Computed values

PIBr4(0001) surface (#166); r2SCAN+rVV10; semilocal IP: 6.31 eV; CBM depth below vacuum (semi-local functional): 4.93 eV
MgSnI4(0001) surface (#164); r2SCAN+rVV10; semilocal IP: 5.64 eV; CBM depth below vacuum (semi-local functional): 3.22 eV
half-Heusler HfIrSb(110) surface; r2SCAN+rVV10; semilocal IP: 4.46 eV; CBM depth below vacuum (semi-local functional): 3.08 eV
PbCu2GeS4 (P3121), (0001) surface, against: CdTe; r2SCAN+rVV10; semilocal IP: 4.62 eV; CBM depth below vacuum (semi-local functional): 3.34 eV
YBi2O2Cl5 (Cmcm), (010) surface; r2SCAN+rVV10; semilocal IP: 8.95 eV; CBM depth below vacuum (semi-local functional): 6.17 eV
sulvanite-type Cu3TaSe4(110) surface; r2SCAN+rVV10; semilocal IP: 4.84 eV; CBM depth below vacuum (semi-local functional): 3.10 eV
LiTlF4(112) surface (#88); r2SCAN+rVV10; semilocal IP: 9.59 eV; CBM depth below vacuum (semi-local functional): 6.13 eV
LiGaSnO4(110) surface (#91); r2SCAN+rVV10; semilocal IP: 7.02 eV; CBM depth below vacuum (semi-local functional): 3.33 eV
RbSb4O6I (P6/mmm), (11-20) surface; r2SCAN+rVV10; semilocal IP: 5.14 eV; CBM depth below vacuum (semi-local functional): 2.40 eV
Nb2TeSe2O13(001) surface (#5); r2SCAN+rVV10; semilocal IP: 8.89 eV; CBM depth below vacuum (semi-local functional): 6.99 eV
TaOAt2(100) surface (#12); r2SCAN+rVV10; semilocal IP: 4.53 eV; CBM depth below vacuum (semi-local functional): 3.61 eV
HgSeSO7(010) surface (#14); r2SCAN+rVV10; semilocal IP: 8.84 eV; CBM depth below vacuum (semi-local functional): 6.20 eV
ordered W0.5Mo0.5O3(001) surface (#2); r2SCAN+rVV10; semilocal IP: 8.27 eV; CBM depth below vacuum (semi-local functional): 6.04 eV
KNaO(001) surface (#129); r2SCAN+rVV10; semilocal IP: 2.08 eV; CBM depth below vacuum (semi-local functional): -1.32 eV